Computed values

## SiHN(C(CH3)(NCH(CH3)2))(CH(CH3)2) adsorbed on Cu(111)
rev-vdW-DF2 results
remark: this method missed its lab check
reaction energy of formation from gaseous CH4, NH3, SiH4 and H2: 5.61 eV

## OH-terminated amorphous InGaZnO4 (6.9 OH nm⁻²), reaction HfCl4 → HfCl3* + Cl*, in-plane cell area 1.16 nm²
r2SCAN+rVV10 results
remark: an unconfirmed saddle; one patch of a glass that a learned potential made; other bonds change too; the slab has a lower form
dTS(Hf–O) of the bond formed in the reaction: 2.09 Å
dTS(Cl–Ga) of the bond formed in the reaction: 2.44 Å
Hf–Cl separation at the saddle point for the bond that breaks: 3.10 Å
lower limit on the imaginary-mode wavenumber at the TS: 14 cm-1

## amorphous mixed oxide of indium, gallium and zinc in the atomic proportions 2:1:2, Ga atom (bonded to 4 O; 3.61 Å from the defect) at an O vacancy (charge 0; the missing O was bonded to 1 In, 1 Ga and 2 Zn; nearest metals Zn at 1.6 Å, Ga at 1.8 Å, Zn at 1.8 Å, In at 2.9 Å and Zn at 3.4 Å)
LAK on r2SCAN geometries results
remark: such values missed their lab check; a learned potential made the glass
⁷¹Ga quadrupole coupling C_Q (eQV_zz/h): -20.5 MHz

## pristine RuAl (110) facet, Br atom (bonded to H, and to Ru of the surface) of intact adsorbed HBr, adsorbate coverage of 1.00 per nm²
PBEsol ΔSCF on r2SCAN+rVV10 geometries results
remark: its lab check passed, but had no case like this; at best metastable, as a reacted form is lower
Fermi-referenced Br 3d5/2 XPS binding energy calibrated to a single measured peak: 70.68 eV

## dissociation of adsorbed SiHCl3 into adsorbed SiHCl2 and an adsorbed Cl atom on Ni-terminated δ-Ni2Si(100) (axes b < a < c)
rev-vdW-DF2 results
remark: not checked against measurements
reaction energy relative to isolated adsorbed species, without coadsorbate interactions: -0.68 eV

## gaseous InCl(OH2), name: aquachloroindium
B2GP-PLYP-D3(BJ)//ωB97X-D3(BJ) results
remark: not checked against measurements
VIE: 9.18 eV
adiabatic IP: 8.62 eV
E(neutral) − E(anion) with both at the neutral equilibrium geometry: 0.06 eV
adiabatic electron affinity EA_ad (anion fragments into a weakly bound complex): 0.46 eV
VDE of the anionic complex of weakly interacting fragments: 0.89 eV

## aqueous oxidation of the Si-Si bond of SiH2-SiH2 in the ring SiH2(SiH2)4 (a cluster model of amorphous silicon) by HO2⁻, stepwise oxidative pathway, 1 M etchant, 3 added explicit waters
r2SCAN-D4/SMD//B3LYP-D4 results
remark: this method missed its lab check
Gibbs energy of activation at 25 °C taken as the largest increase from the reactants or any preceding minimum: 26.5 kJ mol⁻¹
log10 of the Eyring rate constant per bond (s⁻¹) at 25 °C and 1 M etchant: 8.1

## O_i defect in a TaN(001)/a-SiO2/TaN(001) capacitor stack with an added O areal density of 4.0 nm⁻², distance to the outermost electrode plane 2.0 Å, interface 1, sheet density 8.0×10¹³ cm⁻²
r2SCAN results
remark: one site in one model
change in the electrode's Bader electron count caused by the defect: -0.97
nearest-neighbor distance of the O atom, to Si: 1.63 Å
QTAIM atomic charge of O: -1.41 e

## Si0.5Ge0.5(100), with OH on each dimer's Si and H on its Ge, on alternate sides of the row, etch step (*Ge)(*GeH)(*Si)Si(OH) + H2O(g) → (*Ge)(*Si)Si(OH)2 + *GeH2 (H2O breaking the Si-Ge dimer bond), at the Si that starts bonded to O at 1.66, Si at 2.36, Ge at 2.40 and Ge at 2.46 Å, whose 2.46 Å bond breaks, 1.22 nm² cell
transition-state theory on rev-vdW-DF2//r2SCAN+rVV10 results
remark: r2SCAN+rVV10 missed its lab check on barriers; one random arrangement of the alloy
log10 of the forward rate per vacant site (s⁻¹) from the gas at a reactant partial pressure of 1 Torr and 25 °C: -9.8
log10 of the forward rate per vacant site (s⁻¹) from the gas at a reactant partial pressure of 1 Torr and 250 °C: -4.6
log10 of the forward rate per vacant site (s⁻¹) from the gas at a reactant partial pressure of 1 Torr and 600 °C: -1.7
log10(k/s⁻¹) for barrier crossing from the adsorbed state at 25 °C: -9.6
log10(k/s⁻¹) for barrier crossing from the adsorbed state at 250 °C: -0.3
log10(k/s⁻¹) for barrier crossing from the adsorbed state at 600 °C: 4.6

## amorphous HfO2 with 6.7 OH per nm², reaction C3H9Si* + H2O → C3H10OSi + H* at a full inhibitor layer of methoxytrimethylsilane (bound by SiMe3(OMe) + H* → SiC3H9* + CH4O; 2.5 per nm²), 1.19 nm² cell
r2SCAN+rVV10 results
remark: one patch of a glass that a learned potential made
H-O distance of the bond formed in the reaction, in the product geometry: 0.96 Å

## α-Al2O3, vacancy–C complex (VAl–CAl), charge +2, spin 2, about C1 symmetry, nucleus: Al with 6 O at 1.82 to 2.05 Å, 1.89 Å from the atom with the most spin
HSE06 results
remark: the ground state is unsure; the isotropic part lacks core polarization
smallest-magnitude principal value of the ²⁷Al hyperfine tensor: -6.01 MHz
intermediate-magnitude principal component of A(²⁷Al): -6.64 MHz
largest-magnitude principal value of the ²⁷Al hyperfine tensor: -7.01 MHz

## 4H-SiC, O–B complex (OC–BSi), 4H polytype, charge +1, on the Si site with 4 C at 1.88 to 1.89 Å and the C site with 4 Si at 1.88 to 1.90 Å, atom: C with 1 B at 1.63 Å and 3 Si at 1.91 to 1.92 Å, 1.6 Å from the defect
r2SCAN results
ground-state Bader charge of C: -2.61 e
Δq_Bader(C) relative to the pristine bulk: 0.12 e

## hydroxylated monoclinic ZrO2(-111), with 2.3 terminal OH, 2.3 bridging OH and 2.3 H2O per nm², reaction O-H* + Hf(NEtMe)4 → O-Hf(NEtMe)3* + HNEtMe (first ligand exchange), in-plane supercell area 1.33 nm²
ωB97M-V//r2SCAN+rVV10 results
remark: not checked against measurements; other bonds change too
E_ads before reaction (negative = bound): -1.55 eV

## antipolar Pbca-ZrO2 with 6.25% of the host cations replaced by yttrium and 6.25% by niobium, fully relaxed, single Zr28Y2Nb2O64 SQS
PBEsol results
remark: not checked against measurements
total energy difference with respect to the polar Pca2_1 polymorph: -10.2 meV per formula unit

## H/GaN(0001), with the reaction site excluded from the H coverage, reaction AlCl3(g) + NH2* → NH(AlCl2)* + HCl(g) (exchange with a surface group; the two bonds swap partners) at a surface Ga atom, H coverage of 3/4 monolayer, adjacent Ga-H group, surface supercell of 1.05 nm²
rev-vdW-DF2//r2SCAN+rVV10 results
remark: not checked against measurements; the surface rearranged as it relaxed
E_ads before reaction (negative = bound): -2.43 eV
reaction energy ΔE, separated reactants → separated products: -0.30 eV
pre-desorption reaction energy, from separated reactants to adsorbed products: -0.52 eV
product desorption energy: 0.22 eV

## a-InGaO (In:Ga = 3:1), In atom (bonded to 6 O; to 7 O without the defect; 3.97 Å from the defect) at interstitial H (charge -1; as H on metal; nearest metals In at 1.8 Å, In at 2.1 Å, In at 3.1 Å, In at 3.5 Å and In at 3.7 Å)
r2SCAN results
remark: such values missed their lab check, which had only other elements; a learned potential made the glass; usually not the lowest form at this charge
¹¹⁵In quadrupolar coupling constant C_Q: -97 MHz
asymmetry parameter η of the electric field gradient tensor: 0.32